Simulation summary

HSE06 ΔSCF on r2SCAN+rVV10 geometries run on bare (-111) surface of monoclinic ZrO2, surface Zr atom (bonded to 6 O, and to Cl of the adsorbate; 1.3 Å below the adsorbate-free surface's top heavy atom; one of 4 alike) beside reacted WCl6 (split into Cl5W (on O and Zr) and Cl (on Zr)), 0.75 nm⁻² coverage (remark: its lab check passed, but had no case like this; other products may be lower; less sure for a transition metal in a compound) finished: XPS chemical shift of Zr 3d5/2 from the substrate component = 0.01 eV